{"formula": "AlCr2O5", "sg": "Cmcm", "xc": "DFT-r2SCAN", "cell volume per atom [Å^3/atom]": 10.3}
{"formula": "Pd₄Te", "sg": "P-42₁c", "xc": "DFT (LDA)", "ρ_calc [g/cm^3]": 11.34, "energy above the lowest-energy combination of other phases [meV/atom]": 70, "D(EF) [per eV per atom]": 0.39, "experimental value": "Pd4Te (primitive cubic): density 11.4 g/cm³ (pycnometry)"}